DFT results

At the LAK on r2SCAN geometries level, an O atom (bonded to 2 In and 2 Ga; 2.54 Å from the defect) at interstitial H (charge +1; as a hydroxyl; nearest metals Ga at 2.3 Å, In at 2.7 Å, Ga at 3.1 Å, In at 3.3 Å and Ga at 3.3 Å) in amorphous In-Ga mixed oxide with a molar In-to-Ga ratio of 1:2 (remark: such values missed their lab check; a learned potential made the glass) shows a nuclear quadrupole coupling constant C_Q of ¹⁷O of -1.57 MHz.
According to r2SCAN+rVV10, the band of the free N-H stretch of hydrogen-bonded NH2 bonded to Mo (one mode per cell) at the reacting site after the step O-MoOCl3* + NH3 → O-MoOCl2(NH2)* + HCl (earlier: MoOCl4 binds at O-H and loses Cl as HCl) on α-cristobalite SiO2(101) with a single-silanol density of 4.9 nm⁻² (simulation cell of 1.6 nm²) (remark: such values missed their lab check in r2SCAN+rVV10; the product may have lower forms) has a harmonic vibrational wavenumber ν̃ of 3539 cm^-1 and a harmonic vibrational frequency upon H-to-D isotopic substitution of 2599 cm^-1.
According to HSE06, Al on Y's site next to a vacancy of O in cubic Y2O3 (Ia-3) (charge -1, spin 1/2, on the Y site with 6 O at a mean 2.28 Å, about C1 symmetry, nucleus: O with 4 Y at 2.24 to 2.34 Å, 6.18 Å from the atom with the most spin) has a smallest-magnitude principal value of the ¹⁷O hyperfine tensor of -7.38 MHz, an intermediate-magnitude principal value of the ¹⁷O hyperfine tensor of -7.46 MHz, a principal component of A(¹⁷O) with the largest absolute value of -10.9 MHz and an A_iso^core(¹⁷O) of 0.77 MHz.
According to ωB97M-V//ωB97X-D3(BJ), gas-phase dissociative attachment (e + Cr(OAc)3 → OAc⁻ + Cr(OAc)2) (remark: not checked against measurements) has a thermodynamic threshold energy at 0 K of 0.39 eV.